DFT results

formula & space group & method & largest atomic moment [μB] & magnetisation [T] & size of the spin polarisation at Fermi level [%] & lead of parallel spins over the best other order [meV per magnetic atom] \\
\hline
monoclinic CrNiSi$_{2}$ & P2$_{1}$, monoclinic & r²SCAN & 1.52 & 0.00 & 0.00 & -10 \\